DFT (PBE) run on WP2 (space group C2/m), (100) surface, 3.7 Å film finished: E_surf = 1.48 J m⁻²
PET-OMAD-S (machine-learned potential) run on α-SnS (space group Pnma), (010) surface, 6.0 Å film finished: E_surf = 0.54 J m⁻²